Calculations on the (010) face of double perovskite Ca<sub>2</sub>NiWO<sub>6</sub> (11.0 Å film) with vdW-DF-cx (remark: doubtful: it includes the strain energy of another functional's geometry) yield an E<sub>surf</sub> of 1.63 J m-2.